formula  space group  method  remark  result
C2ErFe  No. 38  HSE03  doubtful  volume 12.3 Å³/atom
Ge2MnVZr2  No. 115  MS-PBEl  doubtful  density of states within about 0.2 eV of the Fermi level 0.426 states/eV per atom; spin polarisation near the Fermi level 3.88 %; largest spin moment on one atom 2.691 μB